formula & space group & case & functional & remark & result \\
\hline
gas-phase protolysis Si(CH3)3(N(CH3)2) + CH3OH → Si(CH3)2(N(CH3)2)(OCH3) + CH4 & - & - & ωB97X-D3(BJ) & - & length of the first reactant's silicon–carbon bond undergoing reaction 1.87 Å; first-reactant Mayer bond order for the Si–C bond that undergoes reaction 1.13; first reactant's Hirshfeld charge on silicon 0.41 e; d(H–O) of the reacting bond in the second reactant 0.96 Å; Mayer bond index for the H-O bond that reacts in the second reactant 0.98 \\
EtSH adsorbed on bare α-quartz SiO2(0001), closed by siloxane bridges & - & coverage 0.70 per nm², intact & r2SCAN+rVV10 & - & Bader charge on the adsorbate (net, positive for electron loss) 0.02 e; vacuum-level change caused by the adsorbate 0.12 eV \\
gas-phase reaction Al(CH3)BrCl → AlCl + CH3Br & - & - & rev-vdW-DF2//PBE0-D3(BJ) & the same calculation in ωB97M-V missed its lab check on main-group barriers & single-step activation enthalpy at 298 K 361.4 kJ/mol \\
gas-phase dissociative electron attachment e⁻ + GaMe2(nPr) → GaMe2⁻ + nPr & - & - & B2GP-PLYP-D3(BJ)//ωB97X-D3(BJ) & not checked against measurements & thermodynamic threshold energy at 0 K 2.10 eV \\
amorphous Al3O3N & - & reaction Al-N + H2O → Al-OH + H-N of one molecule with one Al-N bond, at one 1.87 Å bond picked for a low transition state, with the attacked Al bonded to 3 O and 1 N, and the leaving N to 4 Al at angles of 87°, 116° and 129° to the bond & transition-state theory on r2SCAN+rVV10 & not checked against measurements; a learned potential made the glass; other bonds change too; the search is unsure in glasses with a metal; includes the molecule's move from another atom, where it may react more easily; rough, as the saddle's unstable mode wasn't resolved; the attacked bond doesn't fully break; no tunnelling or back reaction & log10(k/s⁻¹) at 400 °C, with the molecule already next to the bond 9.9; log10(k/s⁻¹) at 900 °C, with the molecule already next to the bond 11.3 \\
gaseous Ti(SH)4 & - & - & PBE0-D3(BJ) & - & dipole moment 0.00 D; energy of the highest-lying occupied molecular orbital -7.90 eV; calculated E_gap (HOMO-LUMO) 4.89 eV; vibrational zero-point energy 93.7 kJ/mol; standard molar entropy at 298 K 420 J/(mol K); harmonic wavenumber of the most intense infrared absorption 395 cm⁻¹ \\
gaseous OsO⁻ & - & quartet, anion of: osmium monoxide & ωB97X-D3(BJ) & - & Hirshfeld charge q(Os) -0.54 e; Hirshfeld charge q(O) -0.46 e; Hirshfeld spin population ρ_spin(Os) 2.62; Hirshfeld spin population ρ_spin(O) 0.39 \\
pristine Mo(110) compared to a-SiO2 with a surface OH density of 4.1 per nm² & - & initial uptake of tris(tert-butoxy)(hydroxy)silane with no inhibitor, precursor at 10 Pa & transition-state theory on r2SCAN+rVV10 (no better than guessing on published processes) & this method missed its lab check on sticking probabilities; first steps on ideal surfaces, not a film's selectivity; one patch of a glass that a learned potential made; the limits are for a further step that takes 1 s or no time; the slab has a lower form; this approach missed its lab check on selectivity & lower bound on log10 of the ratio of uptake rates, Mo(110) to SiO2, at 150 °C 0.0; lower bound on log10 of the ratio of uptake rates, Mo(110) to SiO2, at 250 °C 4.7; lower bound on log10 of the ratio of uptake rates, Mo(110) to SiO2, at 350 °C 5.1; upper limit of log10 of the uptake rate on Mo(110) over that on SiO2 at 150 °C 4.1; upper limit of log10 of the uptake rate on Mo(110) over that on SiO2 at 250 °C 6.1; upper limit of log10 of the uptake rate on Mo(110) over that on SiO2 at 350 °C 6.9 \\
a free-standing (-201) film of 6 cation layers cut from θ (C2/m) Al2O3 & - & indexed on a 11.8 × 2.9 × 5.6 Å cell, bare & r2SCAN+rVV10 & not checked against measurements & cation interlayer distance d_1,2, counted from the surface and averaged over the two sides of the slab 1.591 Å; cation interlayer distance d_2,3, counted from the surface and averaged over the two sides of the slab 2.798 Å; cation interlayer distance d_3,4, counted from the surface and averaged over the two sides of the slab 1.711 Å \\
wurtzite AlN & P63mc & Be on Al's site next to C on N's site, charge 0, C3v symmetry, atom: the defect's C, with 3 Al as neighbours & PBEsol at r2SCAN's lattice & - & highest single-atom vibrational wavenumber with all other atoms frozen 711 cm⁻¹ \\
aqueous equilibrium [Ga(H2O)6]³⁺ + C2H4O7P2⁴⁻ ⇌ [Ga(C2H5O7P2)(OH)(H2O)2]⁻ + 3 H2O & - & ligand, in any protonation state: 1-hydroxyethane-1,1-diphosphonate & PBE0-D3(BJ)/SMD//B3LYP-D4 with 12 explicit outer waters & the same calculation in ωB97M-V/SMD missed its lab check; the method's mean absolute error on like measurements is 2.2 log units & lg K for complex formation at 25 °C 19.1 \\
InGaZnO4 (amorphous) & - & Ga atom (bonded to 5 O; 3.91 Å from the defect) at an O vacancy holding one H (charge +1; as H on metal; the missing O was bonded to 3 In and 1 Zn; nearest metals Zn at 1.8 Å, In at 2.2 Å, In at 2.3 Å, In at 2.5 Å and Zn at 3.0 Å) & r2SCAN & not checked against measurements; a learned potential made the glass; without the cell's charged background, about 0.2 eV higher per unit of positive charge; with the core hole its sign may differ & initial-state Ga 1s core-level shift (CLS) from the mean Ga binding energy in the defect-free film 0.26 eV; initial-state Ga 1s core-level binding energy shift relative to the same atom in the defect-free structure 0.20 eV \\